{"compound": "AuAg2In", "space_group": "P4/mmm", "system": "Pb_In defect, 1 in 8", "method": "PBEsol", "substitution energy [eV]": 0.73}
{"compound": "WMn4Ru", "space_group": "F-43m", "system": "Mo_W defect, 1 in 4", "method": "BLYP", "remark": "doubtful: it includes the strain energy of another functional's geometry", "substitution energy [eV]": 0.01}
{"compound": "TlGaF6", "space_group": "R-3", "system": "Hg_Tl defect, 1 in 4", "method": "LDA", "remark": "doubtful: it includes the strain energy of another functional's geometry", "substitution energy [eV]": 3.38}
{"compound": "orthorhombic tin monosulfide", "space_group": "Pnma", "system": "Cd_Sn defect, 1 in 16", "method": "AM05", "remark": "doubtful: it includes the strain energy of another functional's geometry", "substitution energy [eV]": 0.50}
{"compound": "Se2S", "space_group": "P21", "system": "As_Se defect (site 2 of 2), 1 in 24", "method": "rVV10", "substitution energy [eV]": 0.50}
{"compound": "NaTlCdTe2", "space_group": "C2/m", "system": "In_Cd defect, 1 in 6", "method": "PBEsol", "substitution energy [eV]": 0.58}
{"compound": "germanium", "space_group": "P-3m1", "system": "Ir_Ge defect, 1 in 36", "method": "PET-OMat-S+D3(BJ) (machine-learned potential)", "substitution energy [eV]": 1.37}
{"compound": "TaRh", "space_group": "Pmma", "system": "Ti_Ta defect (site 1 of 2), 1 in 12", "method": "HSE06", "substitution energy [eV]": -0.44}
{"compound": "NaBiZr2O6", "space_group": "R3", "system": "N_O defect (4-fold site), 1 in 18", "method": "r2SCAN", "substitution energy [eV]": 5.14}
{"compound": "Co3Ni", "space_group": "P63/mmc", "system": "W_Ni defect, 1 in 6", "method": "MACE-MPA-0 (machine-learned potential)", "substitution energy [eV]": 0.59}
{"compound": "chalcopyrite CdSnAs2", "space_group": "I-42d", "system": "Bi substituting for Cd, 1 in 8", "method": "HSE06", "remark": "doubtful: it includes the strain energy of another functional's geometry", "substitution energy [eV]": 2.10}
{"compound": "MgNiZn11", "space_group": "P-1", "system": "Co_Zn defect (next to 10 Zn), 1 in 22", "method": "HSE06", "remark": "doubtful", "substitution energy [eV]": 0.09}
{"compound": "Pd8Zn2Se", "space_group": "P4/mmm", "system": "Br substituting for Se, 1 in 4", "method": "r2SCAN+SOC", "remark": "doubtful: it includes the strain energy of another functional's geometry", "substitution energy [eV]": 1.49}
{"compound": "LuScS2Br2", "system": "Te_Br defect (next to 2 Lu) in a sheet, 1 in 12", "method": "r2SCAN+D3(BJ)", "remark": "doubtful: it includes the strain energy of another functional's geometry", "substitution energy [eV]": 2.99}
{"compound": "stannite Ag2CdGeSe4", "system": "Zn_Ag defect, 1 in 8", "method": "PBEsol", "substitution energy [eV]": -0.50}
{"compound": "BeB2C2", "space_group": "Pmmn", "system": "Al_B defect (site 3 of 3), 1 in 16", "method": "PBEsol", "remark": "doubtful: the cell isn't fully relaxed", "substitution energy [eV]": 3.76}
{"compound": "orthorhombic perovskite PZO", "space_group": "Pbam", "system": "S_O defect (site 5 of 5), 1 in 24", "method": "HSE06", "remark": "doubtful", "substitution energy [eV]": 2.80}
{"compound": "wolframite-type magnesium molybdate", "space_group": "P2/c", "system": "Ru_Mg defect, 1 in 4", "method": "BLYP", "remark": "doubtful: it includes the strain energy of another functional's geometry", "substitution energy [eV]": 5.46}
{"compound": "cadmium diarsenide", "space_group": "I4122", "system": "Ru_Cd defect, 1 in 8", "method": "MACE-MPA-0 (machine-learned potential)", "substitution energy [eV]": 1.60}
{"compound": "Co8PdS8", "space_group": "I4/mmm", "system": "Zn substituting for Co, 1 in 16", "method": "r2SCAN", "substitution energy [eV]": 0.88}
{"compound": "ZrSn4S7Se3", "space_group": "P3m1", "system": "As substituting for Se (site 1 of 3), 1 in 9", "method": "r2SCAN+D3(BJ)", "substitution energy [eV]": 1.85}
{"compound": "AlB2-type magnesium diboride", "space_group": "P6/mmm", "system": "S_B defect, 1 in 48", "method": "HSE06", "substitution energy [eV]": -0.53}
{"compound": "ordered Ta0.5Nb0.5WSe4", "space_group": "P3m1", "system": "vanadium substitutional on W (site 2 of 2), 1 in 8", "method": "HSE06", "remark": "doubtful: it includes the strain energy of another functional's geometry", "substitution energy [eV]": -0.25}
{"compound": "La2Pt4Al3Si", "space_group": "P-4m2", "system": "Pd substituting for Pt (site 1 of 3), 1 in 16", "method": "PET-OMat-S (machine-learned potential)", "substitution energy [eV]": 0.41}
{"compound": "Si6CSn4Ge", "space_group": "P1", "system": "Sb_Sn defect (site 2 of 4), 1 in 12", "method": "r2SCAN+D3(BJ)-ATM", "remark": "doubtful: it includes the strain energy of another functional's geometry", "substitution energy [eV]": 0.53}
{"compound": "ordered Si0.5Ge0.5", "space_group": "P-4m2", "system": "As_Ge defect (next to 4 Si), 1 in 32", "method": "optB88-vdW", "remark": "doubtful: it includes the strain energy of another functional's geometry", "substitution energy [eV]": 0.53}
{"compound": "zinc-blende gallium nitride", "space_group": "F-43m", "system": "Sc_Ga defect, 1 in 16", "method": "r2SCAN", "substitution energy [eV]": -1.89}
{"compound": "PbCd3Se2Te2", "space_group": "Cm", "system": "As substituting for Te (next to 4 Cd), 1 in 8", "method": "PBEsol", "remark": "doubtful: this method may have relaxed the cell to another structure than the given one", "substitution energy [eV]": 1.44}
{"compound": "Mn2IrCo2PtAl2", "space_group": "P-4m2", "system": "Zn_Ir defect, 1 in 4", "method": "PBEsol", "substitution energy [eV]": 1.31}
{"compound": "Rh7Al", "space_group": "Fm-3m", "system": "Cu_Rh defect (next to 2 Al and 10 Rh), 1 in 28", "method": "HSE06", "remark": "doubtful", "substitution energy [eV]": 0.49}
{"compound": "TiNb2", "space_group": "I4/mmm", "system": "Zr_Ti defect, 1 in 9", "method": "PET-OMAD-S (machine-learned potential)", "substitution energy [eV]": 0.11}
{"compound": "Mo3Al8", "space_group": "C2/m", "system": "Sn_Al defect (site 2 of 4), 1 in 24", "method": "PBEsol", "substitution energy [eV]": 1.17}